| crystal | space group | system | functional | work function [eV] |
|---|---|---|---|---|
| Y6Mg5Sn | Cmmm | (100) surface | DFT-r2SCAN | 3.67 |
| aluminum silicide (Al3Si) | No. 221 | (1 1 1) facet | DFT-r2SCAN | 4.09 |
| barium aluminum germanide (Ba2AlGe2) | No. 12 | (1 1 1) facet | DFT-r2SCAN | 2.13 |
| HfTa5C5 | C2/m | (010) surface | DFT-r2SCAN | 3.54 |
| orthorhombic CaVO3(1 2 1) slab | - | - | DFT-r2SCAN | 4.18 |
| YPtGa | Pnma | (201) surface | DFT-r2SCAN | 3.55 |
| Co5Al3 | Cmmm | (221) surface | DFT-r2SCAN | 4.87 |
| Nb4C2P | Cmcm | (130) surface | DFT-r2SCAN | 3.94 |